Computed values

We ran BLYP+D3 on Cd2Hg4Se3S3 [P1, no. 1] (remark: doubtful: it includes the strain energy of another functional's geometry) and found that its energy of mixing from CdHg2Se3 and CdHg2S3 in the Cc structure is 2.478 meV/atom.

When Cd2Hg4Se5S [P1, no. 1] is calculated with r²SCAN, the energy of mixing from CdHg2Se3 and CdHg2S3 in the Cc structure is 3.308 meV/atom.